bixbyite In2O3, gallium-on-indium substitution neighboring a gallium-on-indium substitution, charge +1, spin 1/2, on the In site with 6 O at a mean 2.18 Å and the In site with 6 O at a mean 2.19 Å, about C1 symmetry, nucleus: In with 6 O at 2.09 to 2.32 Å, 4.85 Å from the atom with the most spin | DD-PBE0 on HSE06 geometries | indium-115 quadrupole coupling constant eQV_zz/h -197 MHz | atomic spin population (Voronoi partitioning) 0.000 electrons